Calculated properties

Formula  System  Theory  Remark  Result
fluorine incorporated in place of oxygen in an amorphous InGaZnO4 network quenched at 270 kelvin per picosecond  on a fourfold-coordinated O site with Ga (1.90, 2.04 Å) and In (2.12, 2.30 Å) neighbors in the defect-free host  HISS  a learned potential made the glass; not checked against measurements; one site in one model  energy of reaction of ½F2 with the oxygen vacancy of charge 0 to give a filled site of charge +1 (Fermi level at the bottom of the conduction band, negative if energetically favourable) -4.90 eV; energy of reaction of ½F2 with the oxygen vacancy of charge +2 to give a filled site of charge +1 (Fermi level at the bottom of the conduction band, negative if energetically favourable) -4.04 eV
SiO2(101) (α-cristobalite, single SiOH: 4.9 nm⁻²)  O atom (in C8H21HfN2O2; bonded to H and C; accepting 2 H bonds from O, donating an H bond to O) of the adsorbed product of the step O-Hf(NEtMe)3* + glycol → O-Hf(NEtMe)2(OCH2CH2OH)* + HNEtMe (earlier: Hf(NEtMe)4 binds at O-H and loses NEtMe as HNEtMe), adsorbed at an areal density of 0.61/nm²  PBEsol ΔSCF on r2SCAN+rVV10 geometries  not checked against measurements; the product may have lower forms  core-level O 1s binding-energy shift (relative to O bonded to H and C in gaseous glycol, the mean over its unlike such atoms) 0.18 eV